{"formula": "MgCdSSe", "sg": "No. 8", "case": "neutral Mg vacancy (V_{Mg}) (next to 3 S and 1 Se), supercell size: 36 atoms", "xc": "LAK", "computed largest spacing between adjacent energy levels near the Fermi level [eV]": 2.079, "computed gap between the highest occupied and lowest unoccupied levels [eV]": 0.000}